According to PBEsol on HSE06 geometries, the titanium interstitial in gallium mononitride (charge +1, spin 3/2, about C3v symmetry, nucleus: Ga with 4 N at 1.92 to 2.04 Å and 1 Ti at 2.56 Å, 2.56 Å from the atom with the most spin, mean of 3 alike) (remark: the ground state is unsure) has a C_Q(⁶⁹Ga) of 24.2 MHz and a local spin population from Voronoi analysis of 0.057 electrons.